Computed values

When the (0001) surface of Ti4Al3 (P63/m) (4.5 Å film) is calculated with HSE06, the work function is 4.3 eV.
We ran vdW-DF3-opt2 on the (110) surface of Sc3ZnAl2 (P4/mmm) (4.6 Å film) (remark: doubtful: the cells may differ in a second way, such as a distortion that only some of them made, so their differences needn't come from the stated change) and found that its work function is 3.6 eV.
We ran vdW-DF-C09 on a nanosheet of TaMo3S4Se4 (remark: doubtful) and found that its work function is 5.6 eV.
We ran PBEsol on a (110)-oriented surface of La2ScAg (P4mm, #99) (slab thickness = 15.1 Å) and found that its work function is 3.1 eV.
When a (001)-oriented surface of Ag2ClF2 (Fddd, #70) (slab thickness = 7.1 Å) is calculated with PBEsol, the work function is 6.4 eV.
We ran PBEsol on a (11-20)-oriented surface of LuPtP (P-6m2, #187) (slab thickness = 8.1 Å) and found that its work function is 4.2 eV.
When a (110)-oriented surface of Ca5Mg (P4/mmm, #123) (slab thickness = 11.1 Å) is calculated with rMS-RPBEl, the work function is 2.7 eV.
When the (110) surface of Au5In (P2/m) (8.5 Å film) is calculated with WC (remark: doubtful: the cells may differ in a second way, such as a distortion that only some of them made, so their differences needn't come from the stated change), the work function is 4.7 eV.
We ran PBEsol on a (10-10)-oriented surface of Hf2IrAl3 (P63/mmc, #194) (slab thickness = 13.5 Å) and found that its work function is 3.9 eV.
When a nanosheet of InGe6Te8 (R-3, #148) (layer count 1) is calculated with rMS-RPBEl, the work function is 4.9 eV.
We ran vdW-DF on a (101)-oriented surface of Au5Cu4Ge (P4/mmm, #123) (slab thickness = 9.2 Å) and found that its work function is 4.3 eV.
When a (100)-oriented surface of BaPdGe3 (I4mm, #107) (slab thickness = 9.1 Å) is calculated with HSE06, the work function is 3.7 eV.
We ran HSE06 on a (100)-oriented surface of GdPt2Si2 (P4/nmm, #129) (slab thickness = 6.3 Å) and found that its work function is 4.3 eV.
When a sheet of Co2AsTe2 (P63/mmc) (3 layers) is calculated with r2SCAN+D3(BJ), the work function is 4.8 eV.
We ran SCAN+rVV10 on a (11-20)-oriented surface of RbCrSe2 (R3m, #160) (slab thickness = 3.8 Å) and found that its work function is 3.5 eV.
When a (100)-oriented surface of KRh2P2 (I4/mmm, #139) (slab thickness = 5.8 Å) is calculated with r2SCAN+D3(BJ)-ATM, the work function is 4.1 eV.